Computed values

Within DFT-PBEsol, Mo$_6$PtAl in Pm$\bar{3}$ (+2% strain along [001], no Poisson relaxation) (remark: doubtful) is found to have a density of states within about 0.2 eV of the Fermi level of 0.617 states/eV per atom.
GeZr$_2$O$_6$ in I4/mmm was studied in DFT-PBEsol, where its computed band gap equals 0.00 eV.
Within mBJ, InGaScAlO$_6$ in Cm is found to have a mean electron mass of 0.45 electron masses.
TaMoCo$_6$ in P$\bar{6}$m2 was studied in DFT (LDA), where its energy of formation equals -0.27 eV per atom.
Within PBE+U, Li$_2$Ni$_3$TeO$_8$ in R$\bar{3}$m is found to have a net moment of 0.29 μB per atom.
CdSnCu$_2$O$_4$ in C2 was studied in r²SCAN+D3(BJ), where its largest spin moment on one atom equals 0.594 μB.
TaW$_3$C$_2$N$_2$ in Pmm2 was studied in MACE-MPA-0 (machine-learned potential), where its energy of formation equals -0.30 eV per atom.
Within DFT-r2SCAN, SnGe in P3m1 is found to have a shear modulus (Hill average) of 30.98 GPa, a Young's modulus (Hill average) of 77.71 GPa, an elastic constant C11 of 93.52 GPa, an elastic constant C12 of 32.94 GPa, an elastic constant C13 of 27.11 GPa and an elastic constant C33 of 113.6 GPa.